First-principles data

TaSTe (space group #119), neutral Ta-site vacancy, 24-atom supercell, elemental reference states; r2SCAN+SOC (remark: doubtful: it includes the strain energy of another functional's geometry); formation energy: 2.27 eV
TiW₂ (space group #69); DFT (PBE); volume: 16.2 Å³/atom
ordered Sc₀.₈Al₀.₂N (space group #12), (100) facet, slab thickness = 4.5 Å; r2SCAN meta-GGA (remark: doubtful: it includes the strain energy of another functional's geometry); surface energy: 3.85 J/m2
Pb₃SnS₄ (space group #123), Sn-site Tl, site fraction 1/4; DFT (PBEsol); substitution energy: 0.31 eV
ordered Hf₀.₆Zr₀.₄S₁.₈Se₀.₂ (space group #8); PET-OMat-S+D3(BJ) (machine-learned potential); formation energy: -1.66 eV/atom
zincblende GaSb (space group #216), (110) facet, slab thickness = 8.6 Å; PBE0@PBE; computed band gap: 1.77 eV; vs experiment: bulk GaSb (sphalerite, F-43m): band gap = 0.72 eV
TaSbO5 (space group Pm); DFT (PBEsol); lattice constant a: 3.866 Å; lattice constant b: 3.835 Å; lattice constant c: 6.756 Å
SnGeSi2O8 (space group P1); DFT (PBE); density: 3.168 g/cm³; mean distance to the nearest neighbour: 1.691 Å; lattice constant a: 5.146 Å; lattice constant b: 5.157 Å; lattice constant c: 7.415 Å; mean distance from Sn to its 4 nearest neighbours: 1.965 Å